Simulation summary

AlN, S$_\text{N}$-Hf$_\text{Al}$ pair, charge +1, spin 1/2, about Cs symmetry, nucleus: Al with 3 N at 1.85 to 1.86 Å and 1 S at 2.21 Å, 3.75 Å from the atom with the most spin, mean of 2 alike by HSE06 → quadrupole coupling eQVzz/h of ²⁷Al 12.4 MHz, field-gradient asymmetry η 0.17, net spin on the atom (in its Voronoi cell) 0.008 electrons, net s spin on the atom (in its PAW sphere) 0.001 electrons, net p spin on the atom (in its PAW sphere) 0.002 electrons